We ran EAM (force field) on WCoCuAl (P4mm, #99) (remark: doubtful: it relaxed to a cell whose proportions differ from the given one's by over 8%) and found that its Hill shear modulus is 43.50 GPa, its polycrystalline Young's modulus (Hill) is 119.5 GPa, its Poisson's ratio νH in the Hill approximation is 0.373, its polycrystalline longitudinal elastic wave velocity vl is 4.647 km/s, its vt (polycrystal) is 2.089 km/s and its θD from elastic constants is 291.9 K.
We ran GLLB-SC on Ba₂CaSe₃ (P3̄m1, #164) (with the lattice vectors of Ba₂CaS₃) and found that its calculated Eg is 3.35 eV.